Relaxed structures from a DFT study of interstitial H in amorphous In-Mg oxide (In:Mg = 5:1)

They can include metastable forms and reference structures, such as a clean host or a free molecule. Learned potentials proposed many of the starting structures, and made any amorphous part.

A periodic cell (HIn50Mg10O85, charge -1), relaxed in r2SCAN:
146
Lattice="12.3661 0 0 0 12.3661 0 0 0 12.3661" pbc="T T T"
In 11.586 4.072 0.089
In 6.724 11.275 0.187
O 4.292 3.048 0.399
In 5 5.263 0.509
O 11.72 6.123 0.532
O 11.218 12.144 0.7
O 9.639 3.461 0.802
O 2.054 1.194 0.851
Mg 9.428 1.206 1.139
In 10.904 8.007 1.122
In 2.317 3.313 1.166
O 8.594 11.581 1.167
O 3.753 8.681 1.299
In 1.69 9.399 1.261
O 6.696 4.196 1.389
In 5.88 2.147 1.734
O 1.571 7.008 1.673
Mg 6.883 8 1.794
O 6.507 9.938 1.809
O 0.315 3.72 1.865
O 8.919 8.345 1.864
O 4.617 0.353 2.034
O 3.419 4.989 2.063
O 12.101 9.618 2.104
O 5.574 6.618 2.229
In 4.575 10.406 2.256
O 7.834 1.728 2.365
In 3.455 7.098 2.643
O 2.535 10.85 2.567
In 0.222 5.701 2.685
In 11.547 11.558 2.689
In 2.615 0.58 2.877
In 8.268 10.268 2.888
O 10.384 1.71 2.976
In 9.351 3.615 3.005
O 11.297 7.227 3.109
O 8.549 5.545 3.197
O 2.353 2.627 3.264
In 6.518 5.202 3.39
O 0.533 0.505 3.468
In 12.326 2.52 3.56
O 5.394 3.338 3.651
O 2.024 8.388 3.795
O 9.816 11.344 3.777
In 9.305 7.415 3.928
O 11.213 4.369 3.994
O 7.463 8.548 4.023
Mg 12.283 8.829 4.021
In 3.382 4.226 4.105
In 8.642 0.808 4.153
O 1.507 5.307 4.433
O 4.701 10.104 4.372
O 7.09 11.579 4.388
Mg 2.597 10.193 4.536
O 4.049 6.349 4.629
O 8.345 2.98 4.846
O 10.451 8.953 4.879
O 3.017 12.324 4.894
O 0.616 10.572 5.019
In 5.048 12.079 5.224
Mg 1.078 0.244 5.397
In 2.289 7.249 5.497
In 6.512 9.637 5.539
O 0.595 2.374 5.604
In 6.176 3.103 5.642
O 6.689 5.206 5.564
In 12.281 4.859 5.797
Mg 9.927 10.623 5.795
O 9.511 0.279 6.045
O 9.208 6.725 6.003
O 4.152 3.965 6.129
O 0.234 7.155 6.058
O 6.165 1.155 6.276
In 8.825 4.636 6.323
O 2.651 9.244 6.361
In 4.969 6.087 6.546
Mg 10.802 7.981 6.512
O 10.72 3.94 6.9
O 5.875 8.059 6.91
O 8.229 9.718 6.889
In 0.867 10.177 7.107
O 5.33 10.97 7.106
O 0.413 0.013 7.269
In 8.329 1.267 7.332
In 11.755 2.112 7.252
O 7.593 3.199 7.399
O 11.093 9.988 7.406
In 2.724 3.239 7.475
O 1.126 4.748 7.533
O 3.09 6.829 7.494
In 7.864 7.519 7.499
O 3.477 1.318 7.642
In 4.097 9.404 7.871
Mg 5.314 0.646 8.037
In 0.85 6.872 8.13
O 11.052 7.045 8.215
O 8.371 5.606 8.35
O 10.292 1.269 8.509
O 5.485 5.719 8.53
O 2.623 10.829 8.617
Mg 11.331 11.818 8.592
O 0.951 2.356 8.684
O 7.365 0.069 8.783
In 2.005 0.468 8.886
O 0.687 8.891 8.88
In 8.188 10.478 8.884
In 6.855 4.264 9.118
O 5.837 2.216 9.316
O 8.636 8.367 9.28
O 3.226 4.068 9.427
In 10.035 5.895 9.648
In 3.741 6.299 9.578
In 10.982 8.835 9.554
O 10.124 10.821 9.726
In 1.039 4.096 9.829
O 3.868 8.57 9.84
O 1.539 6.195 9.932
O 0.396 11.904 10.016
O 11.234 4.274 10.209
In 10.336 2.272 10.333
In 1.927 9.839 10.35
O 8.403 3.232 10.351
In 7.338 1.336 10.527
O 3.258 1.073 10.553
H 11.143 7.237 10.595
In 4.386 2.852 10.67
O 7.734 10.369 10.981
O 6.022 4.445 11.1
O 9.171 0.855 11.447
O 8.834 6.134 11.368
In 8.205 8.18 11.374
O 11.973 2.155 11.57
O 3.755 6.499 11.711
Mg 4.633 8.52 11.819
O 1.07 8.567 11.784
O 10.172 9.042 11.797
In 9.78 11.132 11.805
O 1.412 4.343 11.891
In 0.557 0.33 11.956
In 1.484 6.521 12.025
In 8.013 4.422 12.147
O 2.004 11.064 12.108
O 6.107 0.931 12.151
O 6.425 7.791 12.226
O 4.78 10.652 12.169
In 3.708 0.061 12.289

A periodic cell (HIn50Mg10O85, charge -1), relaxed in HSE06:
146
Lattice="12.3661 0 0 0 12.3661 0 0 0 12.3661" pbc="T T T"
In 11.581 4.085 0.103
In 6.713 11.261 0.177
O 4.288 3.048 0.39
In 4.993 5.236 0.507
O 11.722 6.138 0.525
O 11.215 12.12 0.693
O 2.04 1.192 0.842
O 9.632 3.496 0.816
Mg 9.397 1.199 1.144
In 10.878 7.999 1.141
In 2.315 3.306 1.168
O 8.576 11.57 1.16
O 3.757 8.676 1.32
In 1.699 9.399 1.258
O 6.694 4.187 1.373
In 5.881 2.135 1.723
O 1.583 6.982 1.678
Mg 6.879 8.006 1.77
O 6.496 9.943 1.813
O 0.32 3.727 1.867
O 8.911 8.334 1.913
O 4.595 0.359 2.009
O 3.431 4.978 2.062
O 12.113 9.609 2.099
O 5.585 6.609 2.215
In 4.573 10.405 2.268
O 7.818 1.716 2.375
In 3.459 7.085 2.643
O 2.541 10.846 2.56
In 0.226 5.701 2.689
In 11.533 11.542 2.673
In 2.604 0.574 2.872
In 8.246 10.275 2.895
O 10.367 1.715 2.969
In 9.359 3.619 3.018
O 11.294 7.218 3.111
O 8.546 5.536 3.223
O 2.359 2.619 3.251
O 0.518 0.49 3.446
In 6.521 5.193 3.372
In 12.311 2.506 3.543
O 5.4 3.346 3.643
O 2.029 8.379 3.805
O 9.812 11.334 3.765
In 9.296 7.422 3.935
O 11.226 4.36 3.985
Mg 12.287 8.829 4.014
In 3.381 4.216 4.1
O 7.478 8.585 4.06
In 8.636 0.8 4.151
O 1.511 5.294 4.424
O 4.701 10.122 4.38
O 7.075 11.591 4.391
Mg 2.595 10.188 4.54
O 4.04 6.347 4.628
O 8.349 2.978 4.85
O 10.466 8.938 4.892
O 3.014 12.332 4.884
O 0.624 10.564 5.034
In 5.035 12.082 5.238
Mg 1.061 0.237 5.387
In 2.294 7.248 5.5
O 0.551 2.341 5.58
In 6.182 3.109 5.625
O 6.679 5.198 5.551
In 6.507 9.652 5.553
In 12.3 4.84 5.785
Mg 9.913 10.602 5.802
O 9.473 0.259 6.042
O 9.199 6.721 6.006
O 4.146 3.958 6.116
O 0.252 7.118 6.069
O 6.136 1.173 6.268
In 8.825 4.635 6.328
O 2.651 9.24 6.378
In 4.976 6.086 6.536
Mg 10.823 7.939 6.497
O 10.727 3.944 6.875
O 5.892 8.049 6.907
O 8.218 9.736 6.903
In 0.869 10.184 7.112
O 5.323 10.97 7.109
O 0.422 0.008 7.275
In 8.342 1.283 7.329
In 11.783 2.14 7.269
O 7.597 3.202 7.398
O 11.098 9.972 7.419
In 2.76 3.263 7.507
O 1.134 4.723 7.526
O 3.087 6.804 7.484
In 7.874 7.533 7.49
O 3.476 1.338 7.67
In 4.088 9.429 7.877
Mg 5.32 0.687 8.038
In 0.861 6.855 8.132
O 11.067 7.019 8.21
O 8.366 5.616 8.351
O 10.309 1.3 8.504
O 5.461 5.682 8.515
O 2.615 10.833 8.637
Mg 11.342 11.846 8.608
O 0.961 2.365 8.7
O 7.389 0.092 8.777
In 2.012 0.475 8.898
O 0.699 8.885 8.87
In 8.201 10.502 8.882
In 6.86 4.268 9.12
O 5.851 2.224 9.33
O 8.634 8.386 9.261
O 3.226 4.061 9.455
In 10.979 8.851 9.482
In 10.036 5.903 9.646
In 3.746 6.297 9.574
O 10.136 10.821 9.73
In 1.038 4.096 9.843
O 3.877 8.568 9.823
O 1.547 6.184 9.932
O 0.393 11.961 10.02
O 11.232 4.29 10.217
In 10.334 2.28 10.34
In 1.944 9.818 10.347
O 8.404 3.228 10.36
In 7.348 1.335 10.531
O 3.291 1.057 10.557
H 11.103 7.327 10.58
In 4.395 2.839 10.673
O 7.729 10.394 10.96
O 6.035 4.448 11.099
O 8.828 6.138 11.348
In 8.216 8.189 11.342
O 9.178 0.856 11.444
O 11.944 2.168 11.592
O 3.775 6.488 11.701
O 1.147 8.548 11.787
Mg 4.634 8.513 11.83
O 10.128 9.05 11.85
In 9.766 11.129 11.808
O 1.407 4.343 11.898
In 0.536 0.34 11.96
In 1.498 6.509 12.032
In 8.016 4.431 12.141
O 1.98 11.062 12.092
O 6.138 0.923 12.153
O 6.447 7.838 12.207
O 4.769 10.651 12.179
In 3.679 0.039 12.291

A periodic cell (HIn50Mg10O85, charge -1), relaxed in r2SCAN:
146
Lattice="12.3661 0 0 0 12.3661 0 0 0 12.3661" pbc="T T T"
In 11.575 4.119 0.14
In 6.811 11.343 0.244
H 2.437 11.137 0.317
O 4.344 3.084 0.362
In 5.048 5.184 0.483
O 11.765 6.178 0.53
O 11.359 12.102 0.527
O 2.046 1.312 0.794
O 9.654 3.518 0.859
In 10.886 8.019 1.043
Mg 9.316 1.272 1.15
In 2.346 3.337 1.228
O 8.762 11.617 1.189
O 3.748 8.603 1.298
O 6.755 4.156 1.44
In 1.628 9.084 1.63
In 5.875 2.138 1.787
O 1.626 6.892 1.807
Mg 6.862 8.054 1.802
O 8.927 8.354 1.762
O 6.532 10.005 1.798
O 0.281 3.74 1.917
In 4.522 10.464 2.026
O 2.47 10.955 2.023
O 3.479 4.945 2.135
O 11.986 9.598 2.113
O 5.624 6.599 2.215
O 7.851 1.783 2.49
In 11.461 11.627 2.539
O 4.784 0.42 2.599
In 2.583 0.581 2.747
In 0.162 5.683 2.732
In 3.58 7.051 2.691
O 10.395 1.666 2.946
In 8.318 10.266 2.857
In 9.307 3.544 3.093
O 11.248 7.223 3.131
O 2.28 2.627 3.327
O 0.511 0.457 3.371
In 6.485 5.158 3.389
O 8.538 5.478 3.357
In 12.32 2.483 3.592
O 5.345 3.356 3.71
O 2.051 8.469 3.797
O 9.869 11.305 3.796
In 9.241 7.392 3.935
O 7.413 8.51 3.934
Mg 12.072 8.905 4.035
O 11.183 4.337 4.054
O 4.618 10.067 4.095
In 8.661 0.739 4.193
In 3.311 4.212 4.174
O 7.167 11.501 4.302
O 1.438 5.394 4.512
O 3.979 6.354 4.675
Mg 2.669 10.209 4.666
In 5.057 12.193 4.742
O 2.903 12.246 4.775
O 10.307 8.92 4.926
O 8.398 2.921 5.013
O 0.588 10.466 4.951
Mg 0.952 0.143 5.314
In 6.364 9.65 5.39
In 2.227 7.308 5.535
O 0.411 2.147 5.627
O 6.573 5.211 5.57
In 6.08 3.086 5.703
In 12.128 5.097 5.778
Mg 9.681 10.572 5.837
O 9.45 0.196 6.101
O 6.102 1.11 6.112
O 9.096 6.797 6.072
O 4.055 3.927 6.191
O 0.122 7.248 6.189
In 8.613 4.737 6.326
O 2.64 9.267 6.531
In 4.862 6.099 6.58
Mg 10.648 7.964 6.599
O 5.158 10.975 6.587
O 5.716 8.086 6.909
O 8.01 9.778 6.896
O 10.561 4.32 7.021
In 0.679 9.982 6.99
O 0.466 12.085 7.217
In 8.427 1.474 7.26
In 11.831 2.651 7.347
O 10.942 9.872 7.358
O 7.438 3.279 7.46
O 2.861 6.628 7.479
In 7.722 7.677 7.512
O 0.883 4.594 7.557
In 2.832 3.169 7.666
Mg 5.422 0.227 7.809
O 3.572 1.214 7.927
In 4.271 9.597 7.986
In 0.754 6.793 8.227
O 8.12 5.729 8.348
O 10.394 1.536 8.394
O 5.275 5.652 8.535
O 10.963 7.123 8.526
Mg 11.215 12.009 8.454
In 1.834 0.309 8.674
O 7.471 0.368 8.734
O 1.048 2.297 8.703
O 0.581 8.906 8.901
In 7.764 10.623 8.967
O 2.861 10.892 9.09
In 6.702 4.329 9.239
O 5.582 10.934 9.197
O 8.511 8.518 9.275
In 10.751 9.078 9.398
In 9.842 5.661 9.495
O 5.8 2.447 9.621
In 3.65 6.233 9.641
O 9.934 11.044 9.563
O 3.175 3.876 9.653
O 3.776 8.44 9.875
In 1.032 3.982 9.999
O 1.492 6.145 10.006
O 0.232 12.104 9.958
O 11.264 4.338 10.187
In 10.373 2.31 10.332
O 8.517 3.41 10.338
In 1.914 9.512 10.382
In 7.383 1.499 10.547
In 4.179 11.794 10.659
In 4.106 2.244 10.791
O 7.868 10.411 11.127
O 6.329 4.949 11.203
O 9.13 6.258 11.384
In 8.241 8.214 11.372
O 9.221 0.964 11.463
O 12.102 2.31 11.459
O 10.332 9.019 11.564
O 2.183 11.226 11.729
In 9.845 11.207 11.693
O 3.738 6.452 11.768
Mg 4.668 8.412 11.836
In 0.657 0.459 11.876
O 1.412 4.382 12.011
O 1.091 8.551 11.996
In 1.543 6.491 12.123
In 8.119 4.596 12.203
O 6.481 7.821 12.241
O 4.864 10.558 12.155
O 6.349 0.986 12.297

A periodic cell (HIn50Mg10O85, charge -1), relaxed in HSE06:
146
Lattice="12.3661 0 0 0 12.3661 0 0 0 12.3661" pbc="T T T"
In 11.587 4.126 0.138
In 6.809 11.34 0.23
H 2.422 11.127 0.279
O 4.35 3.084 0.408
In 5.05 5.176 0.489
O 11.761 6.188 0.537
O 11.398 12.038 0.498
O 2.046 1.331 0.788
O 9.655 3.558 0.863
In 10.872 8.014 1.058
Mg 9.269 1.287 1.156
In 2.329 3.35 1.235
O 8.762 11.619 1.177
O 3.762 8.592 1.315
O 6.755 4.161 1.438
In 1.641 9.071 1.643
In 5.87 2.139 1.808
O 1.624 6.885 1.812
Mg 6.853 8.072 1.806
O 8.932 8.364 1.794
O 6.527 10.03 1.794
O 0.282 3.755 1.92
In 4.513 10.463 2.014
O 2.473 10.956 1.973
O 3.467 4.942 2.146
O 11.996 9.572 2.114
O 5.622 6.598 2.218
O 7.83 1.779 2.496
In 11.46 11.601 2.509
O 4.763 0.432 2.601
In 2.563 0.572 2.736
In 0.16 5.688 2.741
In 3.579 7.036 2.701
O 10.37 1.698 2.937
In 8.307 10.285 2.858
In 9.309 3.564 3.1
O 11.233 7.214 3.151
O 0.489 0.449 3.335
O 2.267 2.623 3.326
In 6.475 5.157 3.384
O 8.519 5.482 3.384
In 12.3 2.481 3.588
O 5.333 3.374 3.707
O 2.115 8.447 3.798
O 9.871 11.324 3.771
In 9.217 7.402 3.936
O 7.4 8.527 3.932
O 11.182 4.351 4.038
Mg 12.028 8.902 4.042
O 4.622 10.089 4.08
In 8.655 0.748 4.193
In 3.288 4.197 4.191
O 7.176 11.501 4.304
O 1.403 5.394 4.542
O 3.959 6.309 4.686
Mg 2.676 10.192 4.683
In 5.029 12.184 4.724
O 2.876 12.228 4.754
O 10.266 8.934 4.922
O 0.586 10.431 4.943
O 8.358 2.926 4.992
Mg 0.918 0.118 5.289
In 6.37 9.656 5.382
In 2.212 7.289 5.538
O 0.318 2.081 5.6
O 6.554 5.198 5.57
In 6.114 3.063 5.666
In 12.052 5.164 5.774
Mg 9.659 10.587 5.841
O 9.416 0.209 6.098
O 6.02 1.103 6.075
O 9.075 6.81 6.082
O 4.062 3.878 6.203
O 0.101 7.295 6.183
In 8.571 4.752 6.326
O 2.629 9.252 6.543
In 4.852 6.085 6.581
Mg 10.622 7.99 6.599
O 5.152 10.934 6.566
O 10.497 4.279 6.941
O 5.723 8.059 6.916
O 7.999 9.785 6.906
In 0.666 9.957 6.977
O 0.492 12.045 7.212
In 8.513 1.519 7.3
In 11.896 2.728 7.34
O 10.936 9.871 7.354
O 7.435 3.264 7.46
O 2.844 6.614 7.468
In 7.722 7.689 7.518
O 0.681 4.704 7.626
Mg 5.481 0.161 7.775
In 3.125 3.046 7.8
O 3.663 1.08 7.988
In 4.271 9.59 7.976
In 0.729 6.806 8.236
O 10.463 1.581 8.391
O 8.113 5.735 8.363
O 5.224 5.572 8.524
O 10.94 7.143 8.537
Mg 11.252 12.041 8.467
In 1.849 0.292 8.649
O 1.194 2.349 8.598
O 7.506 0.385 8.724
O 0.57 8.917 8.917
In 7.781 10.636 8.964
O 2.869 10.869 9.095
O 5.605 10.922 9.173
In 6.709 4.335 9.258
O 8.501 8.539 9.272
In 10.746 9.09 9.396
In 9.846 5.669 9.501
In 3.657 6.25 9.645
O 9.972 11.056 9.569
O 5.803 2.475 9.672
O 3.205 3.838 9.729
In 1.052 4.016 9.943
O 3.798 8.432 9.866
O 0.258 12.212 9.938
O 1.524 6.164 10.003
O 11.268 4.342 10.183
In 10.378 2.321 10.34
O 8.518 3.402 10.345
In 1.938 9.485 10.379
In 7.39 1.499 10.546
In 4.187 11.77 10.626
In 4.151 2.195 10.889
O 7.88 10.436 11.113
O 6.343 4.972 11.215
O 9.115 6.263 11.369
In 8.246 8.223 11.356
O 9.228 0.974 11.463
O 12.081 2.313 11.475
O 10.319 9.015 11.569
O 2.173 11.227 11.695
In 9.845 11.215 11.693
O 3.752 6.442 11.771
In 0.665 0.477 11.875
Mg 4.677 8.408 11.854
O 1.4 4.38 11.987
O 1.151 8.537 12.002
In 1.554 6.48 12.132
O 4.867 10.557 12.14
In 8.123 4.604 12.205
O 6.503 7.858 12.243
O 6.372 0.988 12.301

A periodic cell (In50Mg10O85), relaxed in r2SCAN:
145
Lattice="12.3661 0 0 0 12.3661 0 0 0 12.3661" pbc="T T T"
In 11.586 4.175 0.231
In 6.89 11.534 0.228
O 11.76 6.268 0.26
O 11.694 11.718 0.283
O 4.44 3.063 0.63
In 5.076 5.362 0.666
O 2.128 1.354 0.889
Mg 9.484 1.516 0.995
O 9.592 3.736 0.999
In 10.902 8.013 1.023
O 8.892 11.711 1.16
In 2.384 3.393 1.35
O 3.771 8.617 1.388
O 6.77 4.381 1.593
In 1.651 9.137 1.583
O 8.902 8.371 1.687
O 6.579 10.145 1.746
O 1.579 6.871 1.808
Mg 6.83 8.147 1.814
O 0.348 3.849 1.992
In 5.835 2.283 2.085
O 12.005 9.585 2.125
In 4.531 10.521 2.066
O 7.82 1.764 2.256
O 3.524 4.973 2.27
O 5.59 6.75 2.376
O 2.469 10.876 2.365
In 11.468 11.632 2.37
O 4.775 0.476 2.694
In 2.548 0.566 2.83
In 3.492 7.087 2.809
In 8.367 10.289 2.783
O 10.347 1.672 2.885
In 0.214 5.701 2.961
O 11.201 7.188 3.025
In 9.281 3.581 3.132
O 0.444 0.441 3.389
O 2.302 2.617 3.422
In 12.271 2.467 3.534
In 6.444 5.334 3.56
O 9.916 11.277 3.742
O 5.405 3.43 3.843
O 8.531 5.425 3.806
In 9.291 7.435 3.95
O 1.88 8.368 3.853
O 7.484 8.597 3.892
O 11.141 4.326 4.035
Mg 12.184 8.965 4.036
In 8.724 0.675 4.084
O 4.651 10.083 4.12
In 3.322 4.158 4.38
O 7.156 11.629 4.351
Mg 2.618 10.168 4.6
O 1.411 5.206 4.696
O 3.92 6.314 4.763
O 8.309 2.591 4.938
O 10.446 8.891 4.899
O 2.829 12.232 4.859
In 4.937 12.23 4.858
O 0.61 10.505 5.136
Mg 0.91 0.173 5.413
In 6.416 9.697 5.364
O 0.064 2.258 5.614
In 2.113 7.179 5.631
O 6.576 5.294 5.682
In 6.239 3.063 5.767
Mg 9.748 10.511 5.752
In 12.098 4.564 5.937
O 9.081 7.014 6.122
O 9.715 0.147 6.205
In 8.613 5.012 6.295
O 0.065 6.903 6.301
O 5.287 1.356 6.432
O 4.252 3.995 6.354
O 2.705 9.078 6.406
Mg 10.759 7.939 6.606
O 5.227 10.98 6.584
In 4.831 6.105 6.681
O 10.284 3.955 6.862
O 5.738 8.107 6.878
O 8.059 9.823 6.861
In 9.177 2.015 6.961
In 0.87 10.048 7.165
O 10.995 9.845 7.347
O 7.601 3.349 7.383
O 2.182 1.798 7.478
O 0.356 12.201 7.492
O 2.82 6.517 7.595
In 7.724 7.775 7.576
In 0.142 2.177 7.674
Mg 5.685 0.029 7.88
In 3.979 2.634 7.914
O 0.547 4.326 7.948
In 4.29 9.513 7.873
Mg 10.789 11.932 7.903
In 0.677 6.654 8.318
O 7.628 0.339 8.443
O 8.258 5.831 8.387
O 10.623 1.558 8.467
O 2.566 10.655 8.498
O 10.939 7.048 8.632
O 5.417 5.864 8.665
In 2.026 0.266 8.892
O 0.559 8.813 8.965
In 7.868 10.651 8.954
O 4.092 0.799 9.221
O 5.871 2.639 9.248
In 6.876 4.489 9.184
O 5.661 10.751 9.173
O 8.523 8.607 9.319
In 10.785 9.052 9.406
O 10.133 11.093 9.566
O 3.377 3.78 9.697
In 9.926 5.556 9.652
In 3.676 6.293 9.668
O 3.824 8.505 9.908
O 0.719 1.77 9.954
In 1.261 3.904 9.97
In 7.498 1.503 10.129
O 1.571 6.079 10.054
O 8.565 3.455 10.314
In 1.994 9.582 10.291
In 10.519 2.249 10.414
O 11.353 4.217 10.392
In 4.449 11.728 10.646
O 2.128 11.697 10.899
In 4.743 2.795 10.996
O 7.89 10.468 11.147
O 6.132 4.525 11.272
O 9.099 0.95 11.371
O 8.928 6.225 11.365
In 8.217 8.254 11.42
O 6.002 0.825 11.545
O 10.309 8.995 11.556
In 9.895 11.211 11.662
O 3.756 6.444 11.818
In 0.738 0.718 11.923
Mg 4.625 8.428 11.891
O 1.435 4.258 12.028
O 1.298 8.622 11.957
In 1.512 6.471 12.129
In 8.041 4.565 12.247
O 4.852 10.584 12.238
O 11.432 2.054 12.29
O 6.437 7.738 12.271
